DFT results

crystal & case & functional & remark & net Ir growth per cycle (100 °C) [atoms/nm²] \\
\hline
Ir growth on Ir(111) by thermal ALD, half-cycle A: Ir(acac)(CO)2, half-cycle B: SiH(CH3)3 & doses: 10 Pa for 2 s then 100 Pa for 10 s, with 5 s purges, acac: acetylacetonate & a mean-field microkinetic model on optB88-vdW//rev-vdW-DF2 (worse than guessing on published processes) & this model missed its lab check; the model has no sink for the precursor's carbon, so any that stays limits growth; no growth of Ir, with solid C favoured; that may be false, as this functional puts deposition too far uphill & 0.00 \\